Computed values

Ruddlesden–Popper Li$_{2}$La$_{2}$Ti$_{3}$O$_{10}$ by r2SCAN -> average QTAIM atomic volume of Li 3.2 Å^3, average QTAIM atomic volume of La 17.3 Å^3, average QTAIM atomic volume of Ti 6.8 Å^3, average QTAIM atomic volume of O 13.4 Å^3
RbYHgTe$_{3}$ (Cmcm, No. 63) by r2SCAN+rVV10 shifted to the HSE06 gap -> static index of refraction (electronic only) 2.70, optical dielectric constant 7.31, refractive index n (λ = 589 nm) 3.11, long-wavelength birefringence 0.240, birefringence at 589 nm 0.333, E$_{onset}$ (direct absorption, α = 1/μm) 1.88 eV
SrNiIn$_{4}$ (Cmcm, No. 63) by r2SCAN -> shear modulus 31.4 GPa, Young's modulus (Y) 79.4 GPa, Poisson ratio 0.26, density 7.14 g/cm^3, bulk modulus 56.1 GPa, universal anisotropic index 0.32
Cs$_{6}$PbS$_{4}$ (P6$_{3}$mc, No. 186) by r2SCAN+rVV10 -> barycentre of the filled part of the S 3p band referenced to the valence band edge E$_{v}$ -1.46 eV